1. trigonal Ga₅AlP₃As₃ (P3m1): PET-MAD-S 1.6 (machine-learned potential) (remark: without LO-TO splitting) highest zone-center phonon frequency 445 cm⁻¹